Computed values

crystal  case  method  r(Ru-O), leaving ligand, reactant geometry [Å]  r(Ru-N), leaving ligand, reactant geometry [Å]  total Wiberg-Mayer bond order to the leaving ligand  net Bader charge on the leaving group in the reactant [e]  D_e (frozen fragment geometries) [kJ/mol]
gas-phase reaction Ru(dmae)3 → Ru(dmae)2 + dmae  dmae: 2-dimethylaminoethoxo  PBE0-D3(BJ)  2.019  2.288  0.81  -0.54  456